First-principles data

LiHf₂S₄ (Fd3̄m)
functional: r²SCAN
root-mean-square band velocity at E_F: 3.46 10⁵ m/s
plasma frequency ω_p along a: 2.81 eV
ω_p,b: 2.81 eV
c-axis plasma frequency: 2.81 eV

RbBiO₃ (Pm3̄m)
functional: r²SCAN
root-mean-square band velocity at E_F: 2.64 10⁵ m/s
plasma frequency ω_p along a: 2.52 eV
ω_p,b: 2.52 eV
c-axis plasma frequency: 2.52 eV

Li₃Cu₁₂Si₄ (I4̄3d)
functional: r²SCAN
root-mean-square band velocity at E_F: 5.38 10⁵ m/s
plasma frequency ω_p along a: 3.78 eV
ω_p,b: 3.78 eV
c-axis plasma frequency: 3.78 eV

NaY₂SeS₂ (P6₃/mmc)
functional: r²SCAN
root-mean-square band velocity at E_F: 4.33 10⁵ m/s
plasma frequency ω_p along a: 3.36 eV
ω_p,b: 3.36 eV
c-axis plasma frequency: 1.00 eV

HfGe (Pnma)
functional: r²SCAN
root-mean-square band velocity at E_F: 5.36 10⁵ m/s
plasma frequency ω_p along a: 2.47 eV
ω_p,b: 2.72 eV
c-axis plasma frequency: 2.64 eV

TaNbO₃F₃ (R3m)
functional: r²SCAN
root-mean-square band velocity at E_F: 4.49 10⁵ m/s
plasma frequency ω_p along a: 3.32 eV
ω_p,b: 3.32 eV
c-axis plasma frequency: 0.89 eV

beta-MoGe2 (I4/mmm)
functional: r²SCAN
root-mean-square band velocity at E_F: 5.14 10⁵ m/s
plasma frequency ω_p along a: 2.01 eV
ω_p,b: 2.01 eV
c-axis plasma frequency: 2.57 eV

Sn₅Te₆ (R3̄m)
functional: r²SCAN
root-mean-square band velocity at E_F: 4.43 10⁵ m/s
plasma frequency ω_p along a: 2.68 eV
ω_p,b: 2.68 eV
c-axis plasma frequency: 2.10 eV